First-principles data

Compound & Space group & Case & Method & Surface energy σ [J m-2] \\
\hline
V2CN & P4/mmm & (110) surface, 6.2 Å film & DFT-PBE & 1.18 \\